corundum (Al2O3), Vac_O–Si_Al pair, charge state -1
functional: r2SCAN
remark: such values missed their lab check, which had only other elements
initial-state Al 2p binding-energy shift from the perfect crystal (one atom 2.3 Å from the defect's centre): -0.99 eV
initial-state Al 2p binding-energy shift from the perfect crystal (one atom 2.5 Å from the defect's centre): -1.35 eV
initial-state Al 2p binding-energy shift from the perfect crystal (one atom 2.8 Å from the defect's centre): -0.04 eV
initial-state Al 2p binding-energy shift from the perfect crystal (one atom 3.1 Å from the defect's centre): -0.75 eV
initial-state Al 2p binding-energy shift from the perfect crystal (one atom 3.5 Å from the defect's centre): -0.81 eV
initial-state Al 2p binding-energy shift from the perfect crystal (one atom 4.0 Å from the defect's centre): -0.89 eV

AlN, W_Al defect, charge state +3
functional: r2SCAN
remark: such values missed their lab check, which had only other elements
initial-state Al 2p binding-energy shift from the perfect crystal (mean over 3 atoms 3.1 Å from the defect's centre): 1.71 eV
initial-state Al 2p binding-energy shift from the perfect crystal (mean over 4 atoms 3.2 Å from the defect's centre, the lower in value of 2 sorts there): 1.66 eV
initial-state Al 2p binding-energy shift from the perfect crystal (mean over 3 atoms 3.2 Å from the defect's centre, the higher in value of 2 sorts there): 1.71 eV